First-principles data

We ran DFT-r2SCAN on Y$_3$HfAs$_4$ [Cmmm] and found that its formation energy is -1.64 eV per atom.

We ran DFT-r2SCAN on Ca$_2$ZrF$_8$ [I$\bar{4}$2m] and found that its formation energy is -4.15 eV per atom.

We ran DFT-r2SCAN on Mg$_2$NiGe [P2$_1$/m] and found that its formation energy is -0.24 eV per atom.

When Ge$_3$P$_4$ [P$\bar{4}$3m] is calculated with DFT-r2SCAN, the formation energy is 0.03 eV per atom.

When CaHf(AsO4)2 [C2/m] is calculated with r²SCAN+rVV10, the formation energy is -2.41 eV per atom.

We ran DFT-r2SCAN on Cu2ZnSiSe3S [P1] and found that its formation energy is -0.54 eV per atom.

When Fe [Im-3m] (no spin) is calculated with DFT-r2SCAN, the formation energy is 1.05 eV per atom.

When Ru$_3$ZnSi$_2$ [P4/mmm] is calculated with DFT-r2SCAN, the formation energy is -0.50 eV per atom.

When ZrAl$_2$Ge [I4/mmm] is calculated with r²SCAN+rVV10, the formation energy is -0.49 eV per atom.

We ran DFT-r2SCAN on FeBi$_2$ [I4/mcm] and found that its formation energy is 0.36 eV per atom.

We ran DFT-r2SCAN on rock-salt PaN and found that its formation energy is -1.78 eV per atom.

When Pb$_3$O$_2$Se [Cmcm] is calculated with DFT-r2SCAN, the formation energy is -1.00 eV per atom.

When Ca$_4$LaTe$_5$ [I4/mmm] is calculated with DFT-PBEsol, the formation energy is -1.63 eV per atom.

We ran r²SCAN+rVV10 on Pd8Te [I4/mmm] and found that its formation energy is -0.14 eV per atom.

When SrBi$_2$O$_6$ [P$\bar{3}$1m] is calculated with DFT-r2SCAN, the formation energy is -1.49 eV per atom.

We ran DFT-r2SCAN on Ag$_2$TiIn [Fm$\bar{3}$m] and found that its formation energy is -0.02 eV per atom.

We ran DFT-r2SCAN on Ti$_2$TaAlC$_2$ [P6$_3$/mmc] and found that its formation energy is -0.84 eV per atom.

When GdBiO$_3$ [R$\bar{3}$] is calculated with DFT-r2SCAN, the formation energy is -2.45 eV per atom.

When Ti$_3$W [Fm$\bar{3}$m] is calculated with DFT-r2SCAN, the formation energy is 0.06 eV per atom.

When enargite-type Cu$_3$PS$_4$ is calculated with DFT-r2SCAN, the formation energy is -0.38 eV per atom.

When SrAg$_2$SiS$_4$ [I$\bar{4}$2m] is calculated with DFT-r2SCAN, the formation energy is -1.02 eV per atom.

When Ag$_6$SiO$_4$(SO$_4$) [I4$_1$/amd] is calculated with DFT-r2SCAN, the formation energy is -1.08 eV per atom.

We ran r²SCAN+rVV10 on Mg$_3$P$_2$ [P4$_2$/nmc] and found that its formation energy is -0.79 eV per atom. When Mg3P2 (Ia-3) is measured, the formation enthalpy is -464.6 kJ/mol (298 K, relative to white phosphorus).

When Rb2Cd2Si2O7 [C2/c] is calculated with r²SCAN+rVV10, the formation energy is -2.30 eV per atom.

When KLiSn [Cmcm] is calculated with DFT-r2SCAN, the formation energy is -0.25 eV per atom.

When SrS2 [I4/mcm] is calculated with DFT-r2SCAN, the formation energy is -1.62 eV per atom.

When CaAlO(BO$_3$) [Ccc2] is calculated with DFT-r2SCAN, the formation energy is -3.14 eV per atom.

We ran DFT-r2SCAN on Sr2Pd4Tl3 [Cmce] and found that its formation energy is -0.49 eV per atom.

When Ti$_5$P$_3$ [Pnma] is calculated with DFT-r2SCAN, the formation energy is -1.22 eV per atom.

We ran r²SCAN+U on Sr2MnWO6 [P21/c] and found that its formation energy is -2.79 eV per atom.

When Ho$_4$GaGe$_3$ [Pmm2] is calculated with DFT-r2SCAN, the formation energy is -0.94 eV per atom.

We ran DFT-r2SCAN on BaAg$_2$As$_2$ [I4/mmm] and found that its formation energy is -0.58 eV per atom.